Calculated properties

Calculations on a free-standing (110) film of 2 cation layers cut from α-PbO2-type (Pbcn) TiO2 (indexed on a 4.5 × 5.5 × 4.9 Å cell, bare) with one-shot HSE06 on r2SCAN+rVV10 orbitals and geometries (remark: not checked against measurements; these methods wrongly put other TiO2 phases below rutile) yield a ΔE vs. bulk rutile (P42/mnm) of 445.5 meV per cation and a bulk transformation energy from rutile (P42/mnm) to the polymorph from which the slab was cut of -8.7 meV per cation.